## La3Zn2Al, (110) film, about 13 Å thick, with Ga for the outermost Al
r2SCAN results
workfunction: 2.95 eV

## CuAsSe2 (Pnma), sheet, 2 layers
rVV10 results
workfunction: 4.71 eV

## Ti2WCu (P4/mmm), (110) surface, 6.7 Å film
vdW-DF2 results
workfunction: 4.16 eV

## Hf2ZrC2N (P-3m1), (10-10) surface, 8.4 Å film
r2SCAN+SOC results
workfunction: 4.48 eV

## Ba₂Ag (I4/mmm, No. 139), (101) surface plane, 11.7 Å film
N12 results
workfunction: 2.07 eV

## Ni₂SnSb, (010) thin film, about 10 Å thick (on the ordered crystal's own axes), with In for the outermost Sn
HSE06 results
workfunction: 4.29 eV

## PdNi₂P (Cmcm, No. 63), (010) surface plane, 8.3 Å film
HSE06 results
workfunction: 4.72 eV

## Y₅AuTe₄ (I4/m, No. 87), (001) surface plane, 6.1 Å film
PBEsol results
workfunction: 3.40 eV

## Ti3NbC2N2 (R3m), (11-20) surface, 6.1 Å film
PBEsol results
workfunction: 3.74 eV

## AuCuSn₂ (P3̄m1, No. 164), (101̄0) surface plane, 3.7 Å film
PBEsol results
workfunction: 4.41 eV

## Ti₄TaRu (C2/m, No. 12), (010) surface plane, 8.9 Å film
r2SCAN+D3(BJ)+SOC results
workfunction: 4.47 eV

## Y₄RuPt₃ (P4/mmm, No. 123), (110) surface plane, 7.3 Å film
PBEsol results
workfunction: 3.55 eV

## Hf₅In₂ (C2/m, No. 12), (100) surface plane, 12.6 Å film
r2SCAN results
workfunction: 3.73 eV

## Zr₂TiAl₃ (P6₃/mmc, No. 194), (101̄0) surface plane, 4.7 Å film
r2SCAN results
workfunction: 3.86 eV

## Ti₂ZnAl (P4/mmm, No. 123), (110) surface plane, 7.9 Å film
r2SCAN results
workfunction: 4.03 eV

## BaPdIn (P2₁3, No. 198), (001) surface plane, 10.7 Å film
PBEsol results
workfunction: 3.26 eV

## FeGa₂Al₆ (P6̄2m, No. 189), (101̄0) surface plane, 12.1 Å film
PBEsol results
workfunction: 4.34 eV

## VSn₂S₆ (R3̄, No. 148), 2D sheet, 2 layers
optB86b-vdW results
workfunction: 6.20 eV

## Nb₅CrMn₄ (P4/mmm, No. 123), (110) surface plane, 8.6 Å film
r2SCAN+rVV10 results
workfunction: 4.59 eV

## FeCoNi₂ (P3̄m1, No. 164), (101̄0) surface plane, 6.4 Å film
HSE06 results
workfunction: 5.02 eV

## Sr₃Pd₂Ge₄ (C2/m, No. 12), (110) surface plane, 7.8 Å film
PBEsol results
workfunction: 3.46 eV

## Mg₆PtGa₂ (P6̄2m, No. 189), (101̄0) surface plane, 13.4 Å film
r2SCAN results
workfunction: 3.86 eV

## hcp Au (P63/mmc), (11-20) surface, 8.6 Å film
mBEEF results
remark: doubtful: the k-mesh, or the interpolation on it, may be too coarse
workfunction: 5.15 eV
lab value: Au (Fm-3m): work function = 5.1 eV (approximate value)

## LaSc₂Al₂ (P4/mbm, No. 127), (100) surface plane, 4.3 Å film
PBEsol results
workfunction: 3.85 eV